First-principles data

With PBE, we obtain for LaHg2 in P6/mmm (-2% biaxial strain in the (0001) plane) a DOS within ~0.2 eV of E_F of 0.841 states/eV per atom, a mean Fermi velocity ⟨v_F⟩ of 4.520 10⁵ m/s, an E_strained − E_unstrained of 8.183 meV/atom and an average in-plane normal stress (+ tensile, − compressive) of -2.450 GPa.